According to r2SCAN+rVV10 with the gap of HSE06, with independent particles, tetragonal Al2Te5 in I4/m (gap: HSE06, wavelength: 280, period: 100, width: 30, height: 150) has a 280 nm refractive index (RI) of the film of 2.29 and a film extinction coefficient at 280 nm of 1.86.